Calculated properties

Mg4NaPAs2 (P4/mmm) was studied in DFT-HSE06, where its calculated bandgap energy equals 1.35 eV.
Within DFT-PBEsol, Mg2Be2STe3 (Pmm2) is found to have a formation energy from the elements of -0.65 eV per atom.
Within DFT-PBEsol, LaMgNO (P4/mmm) (remark: without LO-TO splitting) is found to have a highest optical phonon frequency at Γ of 483 cm^-1.
Within DFT-r2SCAN, La3LuAg4O4 (I4mm) is found to have a density of states within about 0.4 eV of the Fermi energy of 0.218 states/eV per atom and a highest phonon frequency at q = 0 for the cell used in the calculation of 562.0 cm^-1.
Within DFT-HSE06, InRuSc2 (P4/mmm) is found to have a minimum optical phonon frequency ω_min at the Γ point (imaginary modes negative) of 109.1 cm^-1.
Within vdW-DF-cx, AlInSc2N4 (R3m) is found to have a formation energy from the elements of -1.33 eV per atom.
Sb2Se2Te (R-3m) (-1% uniaxial strain along [0001]) was studied in PET-OMat-S+D3(BJ) (machine-learned potential), where its E(ε) − E(0) equals 0.261 meV atom⁻¹ and its longitudinal stress in uniaxial tension (+) or compression (−) equals -0.231 GPa.
Within DFT-PBEsol, Zn2AgCu (Fm-3m) is found to have a density of states within about 0.2 eV of the Fermi energy of 0.241 states/eV per atom, an average vF of 13.94 10⁵ m/s, a Hill-averaged shear modulus GH of 24.20 GPa, a Hill Young's modulus EH of 68.19 GPa, a C11 of 128.5 GPa and a C12 of 123.0 GPa.